Computed values

Q: What does ωB97M-V//ωB97X-D3(BJ) give for gaseous V(NMe2)3 (name: tris(dimethylamido)vanadium)?
A: The V 3d share of the orbital emptied by vertical ionization is 81 %, the V 4s share of the orbital emptied by vertical ionization is 12 % and the root-mean-square radius of the orbital emptied by vertical ionization is 1.2 Å.

Task: estimate the ωB97M-V//ωB97X-D3(BJ) result for gaseous VO(OH)2 (name: dihydroxooxovanadium).
Answer: V 3d share of the orbital emptied by vertical ionization 73 %, V 4s share of the orbital emptied by vertical ionization 13 %, O 2p share of the orbital emptied by vertical ionization 12 % and root-mean-square radius of the orbital emptied by vertical ionization 1.1 Å